Calculated properties

Compound & Space group & Theory & avg. NN distance at the Cu site (7 neighbors) [angstrom] \\
\hline
SnCuAu$_2$ & Pm & DFT-PBEsol & 2.712 \\